Computed values

CrGeTe3 (R-3), at 300 K by r2SCAN+rVV10 → frequency below which phonons contribute 50% of κL 38 cm^-1, frequency below which phonons contribute 90% of κL 68 cm^-1
MgV2O4 (I41/a), 600 K by r2SCAN+U → frequency below which phonons contribute 50% of κL 92 cm^-1, frequency below which phonons contribute 90% of κL 206 cm^-1
Rb4La3CeSe8 (R-3m), 300 K by r2SCAN+rVV10 → frequency below which phonons contribute 50% of κL 50 cm^-1, frequency below which phonons contribute 90% of κL 101 cm^-1
CuAlCr4Se8 (F-43m), 600 K by r2SCAN meta-GGA → frequency below which phonons contribute 50% of κL 44 cm^-1, frequency below which phonons contribute 90% of κL 88 cm^-1